DFT-PBEsol predicts that LaPd4Zn in Cmmm (-3% equibiaxial strain in (100)) has a volume per atom of 17.1 Å3/atom.
PET-OMat-S (machine-learned potential) predicts that Pd2Au in Immm has a volume per atom of 16.1 Å3/atom.